Calculated properties

We ran derived from HSE06, and from the study of a defect (r2SCAN, against HSE06's band edges, with one trapped carrier's self-interaction removed) on a gallium-for-tin substitution (Ga_{Sn}) in orthorhombic Ti2Sn3O10 (titanium tin oxide) [Cmm2] and found that its impurity acceptor level depth, measured from the closest band edge is 0.46 eV. When the (110) face of wurtzite-derived Mg2SbN3 is calculated with r²SCAN, the specific surface energy is 1.8 J/m². We ran r2SCAN+U with 0 eV on Mo on the (11-20) surface of Sr3MoO6 [R-3] (on: anion, u: Mo 0) and found that its energy of adsorption Ead of H bound to an anion is -0.60 eV. We ran r2SCAN+rVV10 on tetragonal CaB2C2 [I4/mcm] and found that its cell volume per atom is 10 A^3/atom. When the (10-10) surface of Li3LuO3 [R-3] is calculated with r²SCAN (remark: about 1.4 eV more on a face of like energy), the semilocal ionization energy is 4.43 eV and the semi-local DFT electron affinity (EA) is -0.65 eV. When a neutral vacancy on the oxygen sublattice (V_{O}) in triclinic Fe2GeO5 [P-1] (O-rich) is calculated with r²SCAN, the energy of formation is 3.4 eV. We ran HSE06 on triclinic Mn16FeCr7O32 (manganese iron chromium oxide) [P-1] and found that its ΔEf is -2.1 eV per atom. We ran r2SCAN+rVV10 on the (102) face of tetragonal Cs3ZnBr5 (cesium zinc bromide) [I4/mcm] and found that its specific surface energy is 0.3 J/m². We ran r²SCAN on orthorhombic intermetallic Ho6Cu2Al [Immm] and found that its ΔEf is -0.2 eV per atom. We ran r²SCAN on cubic SrMn7O12 (strontium manganese oxide) [Im-3] and found that its net magnetic moment μ is 1.4 μB/atom. We ran r²SCAN on Zn7IrO4(O2)6 [P1] and found that its largest atom-resolved magnetic moment is 0.46 μB, its magnetisation μ0M is 0.00 T and its min(E_non-FM) − EFM is -5 meV per magnetic atom. When cubic intermetallic La3Au3Bi4 [I-43d] is calculated with the study of doping limits (r2SCAN, against HSE06's band edges), the E_CBM − E_pin for n-type doping is -0.32 eV and the p-type dopability limit above the valence band edge is -0.32 eV. We ran r²SCAN on orthorhombic MgHf2N3 (magnesium hafnium nitride) [Pnma] and found that its net magnetic moment μ is 0.0 μB/atom. When the (100) surface of K6BaBr8 [Fm-3m] is calculated with r2SCAN+rVV10, the semi-local DFT electron affinity (EA) is 1.37 eV and the semilocal ionization energy is 6.51 eV. We ran HSE06 on hexagonal Tb(OH)3 (remark: 4f levels left out) and found that its calculated lowest direct bandgap is 5.49 eV and its calculated band gap with SOC is 5.47 eV. When hexagonal Hf3Al3C5 (hafnium aluminum carbide) [P63/mmc] is calculated with r²SCAN, the degree of elongation of the equilibrium particle shape is 1, the flatness of the Wulff construction is 1.21, the Wulff area ratio A_{hkl}/A_total for the dominant form is 50 %, the ⟨γ⟩_Wulff is 2.207 J/m² and the nanoparticle formation energy (size 5 nm) is -0.489 eV per atom.